r2SCAN run on Sc6Mg2N (Fm-3m) finished: Re(ε) at 633 nm = -6.9, imaginary part of the dielectric function at 633 nm = 14
r²SCAN+rVV10 run on Rb3Ce3MgSe8 (R-3m) finished: average QTAIM atomic volume of Rb = 29.2 Å³, average QTAIM atomic volume of Ce = 20.0 Å³, average QTAIM atomic volume of Mg = 6.6 Å³, average QTAIM atomic volume of Se = 39.7 Å³
r2SCAN run on MoCo (R-3m) finished: shortest Co–Co distance = 2.35 Å, shortest Mo–Mo distance = 2.43 Å, Mo–Co nearest-neighbor distance = 2.47 Å
r2SCAN run on ScPtAs (P-62m) finished: spectral reflectance R(λ) at 450 nm = 47 %, spectral reflectance R(λ) at 550 nm = 50 %, spectral reflectance R(λ) at 633 nm = 48 %, spectral reflectance R(λ) at 650 nm = 48 %
r2SCAN run on Cs2As2H5 (Cc) finished: volume = 23 Å^3/atom
r2SCAN run on Sc3Zr3PdTe2 (P-62m) finished: spectral reflectance R(λ) at 450 nm = 49 %, spectral reflectance R(λ) at 550 nm = 54 %, spectral reflectance R(λ) at 633 nm = 55 %, spectral reflectance R(λ) at 650 nm = 56 %
r2SCAN run on Fe2Co5 (P-1) finished: magnetic moment at the Fe site = 2.90 μB
r2SCAN run on La6SnGe2 (Immm) finished: volume = 32 Å^3/atom
r2SCAN run on Sc2NiZn16 (R3m) finished: K_0 = 102 GPa
r²SCAN+U run on double perovskite Ba2MnWO6 (Fm-3m) finished: mean Bader effective charge Q_B of Ba = 1.60 e, mean Bader effective charge Q_B of Mn = 1.56 e, mean Bader effective charge Q_B of W = 3.16 e, mean Bader effective charge Q_B of O = -1.32 e
r2SCAN run on CuAg2In2 (C2/c) finished: electric field gradient V_zz at In = -8.48 ×10²¹ V/m², quadrupole asymmetry parameter for indium = 0.65, abs(C_Q) for In = 158 MHz, highest zero-field quadrupole resonance frequency of the In nuclei = 25.4 MHz
r2SCAN run on GdNi4B (P6/mmm) finished: spectral reflectance R(λ) at 450 nm = 57 %, spectral reflectance R(λ) at 550 nm = 61 %, spectral reflectance R(λ) at 633 nm = 61 %, spectral reflectance R(λ) at 650 nm = 60 %
r²SCAN+U run on CoMoO3(SeO3)·H2O (P-1) finished: H–O nearest-neighbor distance = 0.98 Å, Se–O nearest-neighbor distance = 1.67 Å, Mo–O nearest-neighbor distance = 1.72 Å, Co–O nearest-neighbor distance = 1.98 Å
r2SCAN run on Sc2IrSi2 (C2/m) finished: Sc 3d projected DOS at the Fermi level (states/eV per Sc atom) = 0.79, Ir 5d projected DOS at the Fermi level (states/eV per Ir atom) = 0.41, Si 3p projected DOS at the Fermi level (states/eV per Si atom) = 0.18
r²SCAN+U run on LiCo2O4 (P2/m) finished: b-axis electron effective mass = 2.1 mₑ, effective electron mass at 13° to the a direction = 5.3 mₑ, electron effective mass m_e* at 13° from the (001) normal = 19 mₑ
r2SCAN run on NpFe4Al8 (I4/mmm) finished: magnitude of m_s(Np) with SOC = 3.23 μB, magnitude of m_s(Fe) with SOC = 2.11 μB, net spin moment with SOC = 3.45 μB per formula unit